Computed values

The (110) surface of BaCaZnIn [F-43m] (13.9 Å film) was studied in HSE06, where its calculated band gap equals 0.00 eV.
Within HSE06, CuZn₂BSe₄ [C2, no. 5] is found to have a calculated band gap of 2.17 eV.
Within LDA, Cs2SiF2Br2Cl2 [Fmmm] is found to have a calculated band gap of 3.64 eV.
LiSrAs [Pnma] was studied in PBEsol+D3, where its calculated band gap equals 1.08 eV.
A (100)-oriented surface of La₅NiTe₂ [Pbam, no. 55] (t_film = 4.0 Å) was studied in HISS, where its calculated band gap equals 0.00 eV.
Within PBEsol+DMFT, Y₂Ir₃Rh [R-3m, no. 166] is found to have a calculated band gap of 0.00 eV.
Within HSE12s, a (100)-oriented surface of Sc₄TiO₄Se₄ [C2/m, no. 12] (t_film = 13.1 Å) (remark: doubtful) is found to have a calculated band gap of 0.21 eV.
A (110)-oriented surface of Ba₂Cd [I4/mmm, no. 139] (t_film = 17.8 Å) was studied in HSE06, where its calculated band gap equals 0.00 eV.
Within HSE06, MgCu₂Zn₆ [C2/m, no. 12] is found to have a calculated band gap of 0.00 eV.
Fe₄Pd₄Ni [I4/mmm, no. 139] was studied in HISS, where its calculated band gap equals 0.00 eV.
Within HSE06, NbMoC₂ [P-62m, no. 189] is found to have a calculated band gap of 0.00 eV.
Within MS-PBEl, a (100)-oriented surface of NbAu [Cmme, no. 67] (t_film = 3.6 Å) is found to have a calculated band gap of 0.00 eV.
The (10-10) surface of AuZn5 [P-62m] (12.4 Å film) was studied in r²SCAN, where its calculated band gap equals 0.00 eV.
Cd₄MnS₄Se [I-4, no. 82] was studied in r²SCAN, where its calculated band gap equals 1.16 eV.
The (110) surface of LaScZn2 [P4/mmm] (4.9 Å film) was studied in AM05, where its calculated band gap equals 0.00 eV.
Within GGA-PBEsol, Sc₂Cu₃AgAl₆ [P-6m2, no. 187] is found to have a calculated band gap of 0.00 eV.